Computed values

Crystal & Case & Theory & Remark & Result \\
\hline
NiAl on Si(110) & - & r2SCAN & - & interfacial energy σ 0.96 J/m² \\
F-43m GaP(110) on Pbcn BiVO4(010) & - & r2SCAN+rVV10 with HSE06 band edges & - & E$_v$(film) - E$_v$(substrate) 2.77 eV; E$_c$(film) - E$_c$(substrate) 1.44 eV \\
amorphous Nb0.9Al0.1O2.4 on 4H-SiC & - & r2SCAN with hybrid band edges & a learned potential made the glass; this method failed a lab check: barrier for electrons & conduction band discontinuity (insulator minus the semiconductor) -0.183 eV \\
Rh2Si on Si(001), with segregated Mg & - & r2SCAN & - & interfacial energy σ 0.21 J/m² \\
junction between PbZrO$_3$ and SrZrO$_3$ grown on SrZrO$_3$(001) & - & a dielectric-dependent hybrid with spin–orbit coupling & - & E$_v$(first layer) - E$_v$(second layer) 1.284 eV; theoretical E$_g$(first layer) 3.606 eV; theoretical E$_g$(second layer) 5.925 eV \\
B-for-Ga or B-for-In substitution at the heterointerface of In$_{0.5}$Ga$_{0.5}$P on (001)-oriented GaAs & 1.56×10¹⁴ cm⁻² & r2SCAN & - & energy change on moving the impurity from the main interface site to the In site in the bulk of In$_{0.5}$Ga$_{0.5}$P 0.12 eV; energy change on moving the impurity from the main interface site to the Ga site in the bulk of In$_{0.5}$Ga$_{0.5}$P 0.07 eV \\
In0.4375Ga0.5625As0.4375Sb0.5625/In0.9375Ga0.0625As on InAs(001) & - & HSE06 with spin–orbit coupling & - & E$_c$(second layer) - E$_c$(first layer) -0.410 eV; E$_v$(first layer) - E$_v$(second layer) 0.380 eV; theoretical E$_g$(first layer) 0.307 eV; theoretical E$_g$(second layer) 0.277 eV \\
MgAu (110)/CrB$_4$ (101) interface & - & r2SCAN+rVV10 & - & W$_{sep}$ 2.21 J/m²; minimum distance across the interface d$_{min}$ 2.23 Å; work function difference (film minus the substrate) -1.18 eV \\
Mg$_2$Ge (110) deposited on ZnGeP$_2$ (110) & - & r2SCAN+rVV10 with HSE06 band edges & - & E$_v$(film) - E$_v$(substrate) 0.76 eV; E$_c$(film) - E$_c$(substrate) -0.69 eV \\
P42/nmc ZrO2(100), distorted by relaxation, on Fm-3m TiC(100) & - & r2SCAN+rVV10 & this method missed its lab check & bulk static ε$_r$ of the film material along the surface normal 65.0; bulk ε$_∞$,zz of the film material (z along the film normal) 5.29 \\
Sn (100) contact to 1L-ZrSe$_2$ & - & r2SCAN+rVV10 with HSE06 band edges & this method failed a lab check: a barrier's change between two contacts, against spectra & barrier height Φ$_{Bn}$ 0.255 eV; barrier height Φ$_{Bp}$ 0.787 eV \\
Ta (110)/ZrO$_2$ (110) (polar orthorhombic hafnia structure) interface & - & r2SCAN+rVV10 & this method failed a lab check: a work of adhesion's change between two substrates & W$_{sep}$ 2.37 J/m²; work of adhesion (capped at twice the metal surface energy) 2.37 J/m²; equilibrium contact angle 100 deg \\
vertical HfS$_2$/WTeS heterostructure of monolayers & - & r2SCAN+rVV10 & - & binding energy per unit area 15.69 meV/Å²; interlayer separation 3.335 Å; dipole-induced potential step at the interface 0.019 eV \\
RuO$_2$ (110)/MgB$_2$ (10-11) interface & - & r2SCAN+rVV10 & - & W$_{sep}$ 3.09 J/m²; minimum distance across the interface d$_{min}$ 1.41 Å; work function difference (film minus the substrate) 1.90 eV \\
O interstitial at the CoSi$_2$(001)/Si(001) interface with half an atomic plane of Co & 1.69×10¹⁴ cm⁻² & r2SCAN & an idealized interface; this method failed its lab check & Schottky barrier height for electrons 0.59 eV; valence-band Schottky barrier 0.19 eV \\
Re on InAlAs2(110) & - & r2SCAN & - & interfacial energy σ 1.43 J/m² \\